Calculated properties

With r2SCAN, we obtain for Pb2Sn4CdHgTe8 (space group Fmmm, No. 69) an enthalpy of mixing ΔH_mix from the Pmmm end members PbSn2HgTe4 and PbSn2CdTe4 of -0.920 meV/atom.